First-principles data

* Ir1 Mn1 P2 Sr1 (No. 119): MACE-MPA-0 (machine-learned potential) (remark: without LO-TO splitting) highest-frequency Γ mode without LO–TO splitting 324 cm-1
* Al1 Cu4 Sc5 (No. 123): DFT-PBEsol (remark: without LO-TO splitting) highest-frequency Γ mode without LO–TO splitting 288 cm-1
* Fe1 Sc1 Si1 (No. 129): PET-OMat-S (machine-learned potential) (remark: without LO-TO splitting) highest-frequency Γ mode without LO–TO splitting 394 cm-1
* Ag3 Ca1 Sr1 (No. 63): DFT-PBEsol (remark: without LO-TO splitting) highest-frequency Γ mode without LO–TO splitting 176 cm-1